- tetragonal barium germanide (Ba3Ge2) (P4/mbm): r2SCAN meta-GGA DOS at the Fermi level 0.74 per eV per atom
- Ti3Bi (Pm-3n): r2SCAN meta-GGA DOS at the Fermi level 0.52 per eV per atom
- monoclinic Ca3Ag2Sn4 intermetallic (C2/m): r2SCAN meta-GGA DOS at the Fermi level 0.37 per eV per atom
- orthorhombic Y3Rh2Sn7 intermetallic (Cmmm): r2SCAN meta-GGA DOS at the Fermi level 0.47 per eV per atom
- tetragonal Y2Ir4AlSn3 intermetallic (P-4m2): r2SCAN meta-GGA DOS at the Fermi level 0.62 per eV per atom
- CaCoZn (Cm): r2SCAN meta-GGA DOS at the Fermi level 0.29 per eV per atom
- monoclinic Nb2PtSe4S2 (C2/m): r2SCAN+rVV10 DOS at the Fermi level 0.14 per eV per atom
- tetragonal lanthanum iridium gold germanide (La2IrAu3Ge4) (P4mm): r2SCAN meta-GGA DOS at the Fermi level 0.33 per eV per atom
- Nb2Cr3Mn (P63/mmc): r2SCAN meta-GGA DOS at the Fermi level 0.79 per eV per atom
- orthorhombic VMoRh2 intermetallic (Cmmm): r2SCAN meta-GGA DOS at the Fermi level 0.80 per eV per atom
- rhombohedral MgPt4ZnGa2 intermetallic (R-3m): r2SCAN meta-GGA DOS at the Fermi level 0.41 per eV per atom
- rhombohedral Ba3Sr2In2 intermetallic (R-3m): r2SCAN meta-GGA DOS at the Fermi level 0.80 per eV per atom
- Na6PtGe2 (R-3m): r2SCAN meta-GGA DOS at the Fermi level 0.20 per eV per atom
- monoclinic Ba6IrBi2 intermetallic (P2_1/c): r2SCAN+rVV10 DOS at the Fermi level 0.24 per eV per atom
- monoclinic chromium manganese phosphide (Cr3Mn3P2) (C2): r2SCAN meta-GGA DOS at the Fermi level 0.57 per eV per atom
- SrCaNi2In4 (Amm2): r2SCAN meta-GGA DOS at the Fermi level 0.44 per eV per atom
- NbNiZn (Pmma): r2SCAN meta-GGA DOS at the Fermi level 0.44 per eV per atom
- CaLa3Ag4 (P4/mmm): r2SCAN meta-GGA DOS at the Fermi level 0.80 per eV per atom
- orthorhombic Sr2MnPt2 intermetallic (Immm): r2SCAN meta-GGA DOS at the Fermi level 0.47 per eV per atom
- tetragonal GaAl4 intermetallic (I4/mmm): r2SCAN meta-GGA DOS at the Fermi level 0.38 per eV per atom
- NaCl-type CeAs: r2SCAN+rVV10 DOS at the Fermi level 0.92 per eV per atom
- hexagonal titanium cobalt germanide (TiCoGe) (P-62m): r2SCAN meta-GGA DOS at the Fermi level 0.29 per eV per atom
- orthorhombic Hf6MoIn5 intermetallic (Cmmm): r2SCAN meta-GGA DOS at the Fermi level 0.61 per eV per atom
- hexagonal Sr2LaZn6 intermetallic (P6/mmm): r2SCAN meta-GGA DOS at the Fermi level 0.83 per eV per atom
- trigonal FeCo2 intermetallic (P-3m1): r2SCAN meta-GGA DOS at the Fermi level 0.82 per eV per atom
- tetragonal Co2RhPt9 intermetallic (P4/mmm): r2SCAN meta-GGA DOS at the Fermi level 0.91 per eV per atom
- hexagonal HfZrPt4Al2 intermetallic (P-6m2): r2SCAN meta-GGA DOS at the Fermi level 0.48 per eV per atom
- triclinic KH2C10O8S4 (P-1): r2SCAN meta-GGA DOS at the Fermi level 0.10 per eV per atom
- Sr7In3N2 (Cmmm): r2SCAN meta-GGA DOS at the Fermi level 0.50 per eV per atom
- monoclinic nickel zinc germanide (Ni8ZnGe2) (C2/m): r2SCAN meta-GGA DOS at the Fermi level 0.67 per eV per atom
- tetragonal Hf4IrCu intermetallic (P4/mmm): r2SCAN meta-GGA DOS at the Fermi level 0.47 per eV per atom
- Sr2CaPt (Cmcm): r2SCAN+rVV10 DOS at the Fermi level 0.44 per eV per atom